A neutral Mo vacancy in A15 Mo3Pt (Pm-3n) (32-atom cell, Pt-rich) was studied in PET-OMat-S (machine-learned potential), where its formation energy E_f equals 2.14 eV.